Computed values

Formula  Space group  System  Functional  Remark  Result  lab value
Ni8Cu3  C2/m  -  DFT (PBEsol)  -  lattice parameter a 7.797 Å; cell length b 3.487 Å; unit-cell edge length c 8.897 Å; theoretical density 9.396 g/cm3; average nearest-neighbour interatomic distance 2.443 Å; cell angle beta (conventional cell) 105.3 °  -
Ba2Ir2AlIn7  P2/m  -  DFT (r2SCAN)  -  theoretical density 8.247 g/cm3; average nearest-neighbour interatomic distance 2.828 Å; lattice parameter a 7.954 Å; cell length b 4.450 Å; unit-cell edge length c 8.477 Å; cell angle beta (conventional cell) 91.25 °  -
Na2PtSe2  Cmc21  -  hybrid DFT (HSE06)  -  calculated band gap E$_{g}$ 1.84 eV  -
ZrTiMoIr  F$\bar{4}$3m  neutral molybdenum on the iridium site, 32-atom simulation cell, with respect to the elemental phases  DFT (r2SCAN)  -  E$_{form}$ 2.51 eV  -
CaNi$_{2}$SiAs  I4mm  neutral arsenic on the nickel site, 25-atom simulation cell, with respect to the elemental phases  DFT (r2SCAN)  -  E$_{form}$ 2.07 eV  -
Rb$_{2}$AsSnH  P2$_{1}$/m  -  DFT (r2SCAN)  -  calculated band gap E$_{g}$ 0.76 eV  -
ScAuZnIn  F$\bar{4}$3m  copper replacing zinc, site fraction 1/8  DFT (PBEsol)  -  substitutional energy -0.14 eV  -
Ti$_{3}$PtC$_{2}$  P6$_{3}$/mmc  nitrogen replacing carbon, site fraction 1/16  r2SCAN+D3(BJ)+SOC  doubtful: it includes the strain energy of another functional's geometry  substitutional energy -2.11 eV  -
HfPd$_{2}$In  P4/mmm  magnesium replacing indium, ε$_{biaxial}$ = +1.6%, strain plane (001) in the ordered-cell basis, doping level 1/8  hybrid DFT (HSE06)  -  D(E) averaged from about 0.4 eV below to about 0.4 eV above E$_{F}$ 0.393 states/eV per atom  -
Mg$_{3}$Cu$_{8}$In  P3m1  calcium replacing magnesium (next to 12 Cu, 1 In and 3 Mg), site fraction 1/9  BEEF-vdW  -  D(E) averaged from about 0.4 eV below to about 0.4 eV above E$_{F}$ 0.368 states/eV per atom  -
ScVP$_{2}$O$_{8}$  C2/m  neutral oxygen vacancy (site 3 of 3), 36-atom supercell  DFT (r2SCAN)  -  total magnetic moment per cell 6 μB; maximum local spin moment 1.621 μB  -
Ru$_{3}$NiAl$_{4}$  Pmmm  cobalt replacing nickel, 25% Co-doped  HLE17  -  D(E) averaged from about 0.4 eV below to about 0.4 eV above E$_{F}$ 0.517 states/eV per atom  -
cadmium cyanamide  R$\bar{3}$m  vanadium replacing cadmium, 25% V-doped  PBEsol+DMFT  -  largest screened d-shell local moment in the paramagnetic phase 2.964 μB; largest instantaneous d-shell magnetic moment 3.063 μB  -
L12 trinickel silicide  -  titanium replacing nickel, site fraction 1/24  MACE-MPA-0 (machine-learned potential)  -  substitutional energy -0.33 eV  -
chromium(II) bromide(001) slab  P4$_{2}$/mnm  film thickness 3.7 Å  r2SCAN+SOC  -  surface energy σ 0.24 J/m2  -
rock-salt zinc oxide(110) slab  -  film thickness 6.0 Å  HSE03  -  calculated direct gap E$_{g}$,dir 1.302 eV  bulk ZnO (P63mc): band gap 3.4 eV (0 K)
alpha-rhombohedral boron(10$\bar{1}$1) slab  -  film thickness 4.0 Å  DFT (PBEsol)  -  electron affinity 5.07 eV  -
AuTe₂Br  #1  -  BEEF-vdW  -  mean atomic volume 32.4 Å³ per atom  -
AlNbC$_{2}$(11$\bar{2}$0) slab  R$\bar{3}$m  film thickness 9.3 Å  PET-OMat-S (machine-learned potential)  -  surface energy σ 2.42 J/m2  -
Zn$_{2}$BiVO$_{6}$  P$\bar{1}$  cadmium replacing bismuth, site fraction 1/4  DFT (PBEsol)  -  total magnetic moment per cell 0.998 μB; maximum local spin moment 0.289 μB  -
Cd$_{4}$HgSeTe$_{4}$(010) slab  Cm  film thickness 4.5 Å  hybrid DFT (HSE06)  -  calculated direct gap E$_{g}$,dir 2.561 eV  -
In$_{3}$Al$_{2}$P$_{4}$As  Imm2  -  HISS  -  calculated direct gap E$_{g}$,dir 2.408 eV  -
KNa2P  Pmmn  -  DFT (PBEsol)  doubtful: the gap is so narrow that the bands may be inverted  orientationally averaged effective hole mass (harmonic average) 0.224 m_e  -
La4Cu3Bi8  P-4m2  neutral Cu vacancy (site 1 of 3), 30-atom cell  r2SCAN+SOC  -  D(E) averaged from about 0.4 eV below to about 0.4 eV above E$_{F}$ 0.380 states/eV per atom  -
RbErO$_{2}$(11$\bar{2}$0) slab  R$\bar{3}$m  film thickness 3.4 Å  HISS  -  electron affinity 1.14 eV  -
Pd$_{3}$Cu(0001) slab  P6$_{3}$/mmc  film thickness 6.7 Å  DFT-LDA  doubtful  electron work function 5.57 eV  -
Cu4GaTe5  R3m  (11-20) surface, 8.3 Å film  DFT (PBEsol)  -  D(E) averaged from about 0.2 eV below to about 0.2 eV above E$_{F}$ 0.508 states/eV per atom  -
Zr$_{2}$Ga(10$\bar{1}$0) slab  P6$_{3}$/mmc  film thickness 12.5 Å  DFT-LDA  -  electron work function 3.94 eV  -
Ti$_{2}$Rh$_{5}$Si  Pbam  neutral silicon on the rhodium site (next to 6 Rh, 2 Si and 4 Ti), 32-atom simulation cell, with respect to the elemental phases  DFT (r2SCAN)  -  E$_{form}$ 0.98 eV  -
UAu$_{2}$Sn  R$\bar{3}$m  arsenic replacing tin, site fraction 1/8  DFT-LDA  -  D(E) averaged from about 0.4 eV below to about 0.4 eV above E$_{F}$ 1.893 states/eV per atom; total magnetic moment per cell 0.000 μB; maximum local spin moment 1.929 μB  -
LaPd$_{3}$Sn  Imma  -  DFT (PBEsol)  -  polycrystalline shear wave velocity 1.784 km s⁻¹; elastic Debye temperature θ$_{D}$ 220.2 K  -
In2Au2Sn  P21/m  -  DFT (r2SCAN)  -  calculated band gap E$_{g}$ 0.00 eV  -